## As2K2Ni in Cmcm
r2SCAN, of the electrons alone, at long wavelengths results
refractive index anisotropy (Δn): 0.742
refractive index: 2.871